{"formula": "W(001)/o-Hf0.5Zr0.5O2/W(001) heterostructure with excess O at an areal density of 6.0 nm⁻²", "case": "interstitial H (0.4 Å outside the electrode's outer plane that the polarization points towards; nearest its centre are H at 0.0 Å, W at 1.9 Å and W at 1.9 Å) in a stack", "xc": "PBEsol on r²SCAN geometries", "remark": "atoms' shifts narrowly missed their lab check; one small model of the interface; the stack has a lower, rebuilt form", "defect-induced W 4f core-level binding energy shift (initial-state approximation, mean of 2 atoms at 1.9 Å from the defect centre) [eV]": -0.10, "defect-induced initial-state ΔEB(W 4f) for one atom at a distance of 2.0 Å from the defect center [eV]": 0.23, "defect-induced ΔEB(O 1s) (initial state, one atom 2.4 Å from the defect center, lower of 2 distinct values there) [eV]": -0.15, "defect-induced O 1s core-level binding energy shift (initial-state approximation, mean of 2 atoms at 2.4 Å from the defect centre, higher-valued of 2 groups there) [eV]": -0.04, "defect-induced initial-state ΔEB(Zr 3d) for one atom at a distance of 2.4 Å from the defect center [eV]": 0.15, "defect-induced initial-state ΔEB(O 1s) for one atom at a distance of 2.6 Å from the defect center [eV]": -0.02}